Computed values

Hf4N4At3Br (space group Fmm2, orthorhombic) by LAK (remark: doubtful: it includes the strain energy of another functional's geometry) -> energy of mixing from HfNAt and HfNBr in the Pmmn structure -1.278 meV/atom